Computed values

1. near-interfacial nitrogen vacancy in the SiO$_{2}$/GaN(1$\bar{1}$00) system, 1.8-Å depth into GaN relative to interface 2, bonded to 4 Ga atoms: TASK (remark: one site in one model; a metastable level in HSE06; the same calculation in HSE06 missed its lab check) 0/-1 trap level above the GaN valence band edge 2.68 eV
2. interstitial H atom near the interface of Al$_{2}$O$_{3}$ with GaN(0001), a-Al$_{2}$O$_{3}$ on N-face GaN(000$\bar{1}$), interface 2, 4.6 Å into the a-Al$_{2}$O$_{3}$, 1 O neighbours for q = +1, 1 Al for q = -1: HSE06 hybrid DFT (remark: one site in one model; a metastable level; this method missed its lab check) 0/-1 trap level above the GaN valence band edge 1.13 eV, energy from the 0/-1 defect transition level up to the GaN CBM 2.08 eV, Fermi level above the amorphous Al$_{2}$O$_{3}$ VBM at which charge states 0 and -1 have equal formation energy 2.09 eV, depth of the (0/-1) defect level below the conduction band edge of amorphous Al$_{2}$O$_{3}$ 3.35 eV